Sn2In5 [C2/m] was studied in r²SCAN, where its partial DOS of In 5s states at E_F per eV and In atom equals 0.11, its partial DOS of In 5p states at E_F per eV and In atom equals 0.26, its partial DOS of Sn 5s states at E_F per eV and Sn atom equals 0.072 and its partial DOS of Sn 5p states at E_F per eV and Sn atom equals 0.38. Sn3Sc5S [P63/mcm] was studied in r²SCAN, where its partial DOS of Sc 3d states at E_F per eV and Sc atom equals 0.86, its partial DOS of Sn 5s states at E_F per eV and Sn atom equals 0.005, its partial DOS of Sn 5p states at E_F per eV and Sn atom equals 0.055 and its partial DOS of S 3p states at E_F per eV and S atom equals 0.038. Within r²SCAN+rVV10, ZnPdCaSr [R3m] is found to have a partial DOS of Sr 4d states at E_F per eV and Sr atom of 0.60, a partial DOS of Ca 3d states at E_F per eV and Ca atom of 0.42, a partial DOS of Pd 4d states at E_F per eV and Pd atom of 0.11 and a partial DOS of Zn 3d states at E_F per eV and Zn atom of 0.006. Ga8RuU2 [P4/mmm] was studied in r²SCAN, where its partial DOS of U 6d states at E_F per eV and U atom equals 0.29, its partial DOS of U 5f states at E_F per eV and U atom equals 0.77, its partial DOS of Ru 4d states at E_F per eV and Ru atom equals 0.40, its partial DOS of Ga 4s states at E_F per eV and Ga atom equals 0.018 and its partial DOS of Ga 4p states at E_F per eV and Ga atom equals 0.14. Pd6CuSn2 [P42/mnm] was studied in r²SCAN, where its partial DOS of Pd 4d states at E_F per eV and Pd atom equals 0.29, its partial DOS of Cu 3d states at E_F per eV and Cu atom equals 0.12, its partial DOS of Sn 5s states at E_F per eV and Sn atom equals 0.079 and its partial DOS of Sn 5p states at E_F per eV and Sn atom equals 0.46. AuPdCo [P4/nmm] was studied in r²SCAN, where its partial DOS of Co 3d states at E_F per eV and Co atom equals 1.07, its partial DOS of Pd 4d states at E_F per eV and Pd atom equals 0.54 and its partial DOS of Au 5d states at E_F per eV and Au atom equals 0.11. Within r²SCAN, Ga5PdRu4 [P4/mmm] is found to have a partial DOS of Ru 4d states at E_F per eV and Ru atom of 1.23, a partial DOS of Pd 4d states at E_F per eV and Pd atom of 0.16, a partial DOS of Ga 4s states at E_F per eV and Ga atom of 0.027 and a partial DOS of Ga 4p states at E_F per eV and Ga atom of 0.13. Ca3BiO6 [R-3] was studied in r²SCAN, where its partial DOS of Ca 3d states at E_F per eV and Ca atom equals 0.069, its partial DOS of Bi 6s states at E_F per eV and Bi atom equals 0.002, its partial DOS of Bi 6p states at E_F per eV and Bi atom equals 0.005 and its partial DOS of O 2p states at E_F per eV and O atom equals 1.06. Within r²SCAN, HfTiCr4 [F-43m] is found to have a partial DOS of Hf 5d states at E_F per eV and Hf atom of 0.27, a partial DOS of Ti 3d states at E_F per eV and Ti atom of 0.37 and a partial DOS of Cr 3d states at E_F per eV and Cr atom of 0.49. PtCo2Te4 [Fd-3m] was studied in r²SCAN, where its partial DOS of Co 3d states at E_F per eV and Co atom equals 0.38, its partial DOS of Pt 5d states at E_F per eV and Pt atom equals 0.26, its partial DOS of Te 5s states at E_F per eV and Te atom equals 0.010 and its partial DOS of Te 5p states at E_F per eV and Te atom equals 0.25. Sr2RhPdH6 [I4/mmm] was studied in r²SCAN, where its partial DOS of Sr 4d states at E_F per eV and Sr atom equals 0.21, its partial DOS of Rh 4d states at E_F per eV and Rh atom equals 0.40, its partial DOS of Pd 4d states at E_F per eV and Pd atom equals 0.14 and its partial DOS of H 1s states at E_F per eV and H atom equals 0.036. Within r²SCAN, IrAgO3 [P-1] is found to have a partial DOS of Ag 4d states at E_F per eV and Ag atom of 0.10, a partial DOS of Ir 5d states at E_F per eV and Ir atom of 0.59 and a partial DOS of O 2p states at E_F per eV and O atom of 0.17.